DFT results

r2SCAN+rVV10 predicts that Tl3BiI4Br2 in No. 5 has a shortest Bi–Br bond length of 2.91 angstrom, a shortest Bi–I bond length of 3.07 angstrom and a shortest Tl–Br bond length of 3.23 angstrom. r²SCAN gives BaScPt2Al in No. 119 a shortest Pt–Al bond length of 2.65 angstrom, a shortest Sc–Pt bond length of 2.65 angstrom and a shortest Ba–Pt bond length of 3.40 angstrom.